Simulation summary

Crystal, Symmetry, Case, Theory, Result
PdNiAu2, P4/mmm, "(110) surface, 8.3 Å film", RPBE, net magnetization 0.20 μB per atom
hexagonal NiFe, "P-6m2, #187", "(11-20) surface, d_slab = 6.2 Å", EAM (force field), γ_surf 1.83 J/m2
hexagonal Hf3ReS8, "P-6m2, #187", "In-on-Hf substitution (site 1 of 2), on 1 of 9 sublattice sites", PBE+D3(BJ), ΔE_sub 3.95 eV
orthorhombic arsenic(III) oxide (As2O3), "Fdd2, #43", "2D form, 1-layer", PBE+D3(BJ), formation enthalpy -1.14 eV/atom
orthorhombic HZO (HfZrO4), "Pmmn, #59", "(010) surface, d_slab = 8.9 Å", PBEsol, average nearest-neighbour interatomic distance 2.049 Å; vertical distance between the film's topmost and bottommost nuclei 7.291 Å; minimum interatomic distance 1.998 Å
rhombohedral PbSnI6, "R3, #146", -, r2SCAN+D3(BJ), electron effective mass m* 0.89 m₀
Pd2Au3Ag, C2/m, "(100) surface, 4.6 Å film", SevenNet-0 (machine-learned potential), γ_surf 0.97 J/m2
cubic MoNiSi, "F-43m, #216", "(110) surface, d_slab = 7.9 Å", PBE, average nearest-neighbour interatomic distance 2.383 Å; vertical distance between the film's topmost and bottommost nuclei 5.951 Å; minimum interatomic distance 2.327 Å